First-principles data

HSE06 hybrid DFT run on CsNdZnTe3 (Cmcm) (remark: 4f levels left out) finished: calculated Eg^dir = 2.05 eV, calculated energy gap including spin-orbit interaction = 1.78 eV